First-principles data

Task: estimate the r²SCAN result for Al2O3 (P63/mmc).
Answer: computed band gap 5.24 eV
In the lab, Al2O3 (phase not stated) shows a band gap of 8.7 eV (approximate value).

Q: What does r²SCAN give for Ag₄TiTeS₃ (Cm)?
A: The electron effective mass is 1.99 electron masses.

Q: What does PBEsol give for BaZrN₂ (I4̄2d)?
A: The bulk modulus is 86 GPa.

Task: estimate the GFN1-xTB (tight binding) result for laitakarite (Bi₄Se₂S) (under 4.5 GPa).
Answer: lowest optical phonon at the zone centre (negative if imaginary) 40.83 cm⁻¹

Q: What does HSE06 give for Hf₂PbC MAX phase (biaxially strained by +0.75% in the (0001) plane)?
A: The volume is 18.1 Å³ per atom.

Q: What does HSE06 give for ZrPd2Cu (I4/mmm) (on the lattice of ZrPd2Au)?
A: The density of states within about 0.2 eV of the Fermi level is 0.354 states/eV per atom and the mean Fermi velocity is 5.905 10⁵ m/s.

Task: estimate the PBEsol result for Cu2CrAlO4 (C2/m).
Answer: density 5.509 g/cm³, mean distance to the nearest neighbour 1.863 Å, lattice constant a 4.927 Å, lattice constant b 2.899 Å, lattice constant c 11.40 Å and β of the conventional cell 90.40 °

Task: estimate the PET-OMAD-S (machine-learned potential) result for MgCdSi₂Sb₄ (I4̄).
Answer: volume 29.8 Å³ per atom

Task: estimate the BEEF-vdW result for Sn₃TeSe₈ (R3̄m) ([112̄0]–[0001] shear strain: +1.5%).
Answer: energy relative to the unstrained cell 0.050 meV/atom and shear stress 0.034 GPa

Task: estimate the r²SCAN result for Li₂Mg₂TlGaO₆ (C2) (biaxially strained by -0.75% in the (001) plane).
Answer: computed band gap 2.31 eV

Q: What does PBEsol0+SOC give for Ca₂ScTaO₆ (I4/m)?
A: The computed smallest direct gap is 5.863 eV.

Q: What does PBEsol give for IrNiCu₂ (P4mm)?
A: The resistivity times mean free path, ρλ (mean over directions) is 7.534 10⁻¹⁶ Ω m², the resistivity times mean free path, ρλ (in the basal plane) is 6.109 10⁻¹⁶ Ω m², the resistivity times mean free path, ρλ (along c) is 14.13 10⁻¹⁶ Ω m², the Poisson's ratio (Hill average) is 0.323, the longitudinal speed of sound in a polycrystal is 5.085 km/s and the transverse speed of sound in a polycrystal is 2.602 km/s.

Task: estimate the r²SCAN result for Mo3Ni (Cmmm).
Answer: density of states within about 0.2 eV of the Fermi level 0.781 states/eV per atom, mean Fermi velocity 4.689 10⁵ m/s, Drude plasma energy (mean over directions) 6.705 eV and resistivity times mean free path, ρλ (mean over directions) 6.774 10⁻¹⁶ Ω m²

Task: estimate the r²SCAN result for LiLa₂AuO₂Te₂ (P4̄m2) (+1.5% equibiaxial strain in (001), other strain components zero).
Answer: energy relative to the unstrained cell 5.086 meV/atom and mean in-plane stress, positive in tension 2.409 GPa

Q: What does LAK give for Y6Al2C (Fm-3m)?
A: The formation energy is -0.38 eV per atom.

Task: estimate the r²SCAN result for Al₃P₂As (P3m1) (under 2 GPa).
Answer: volume 20.8 Å³ per atom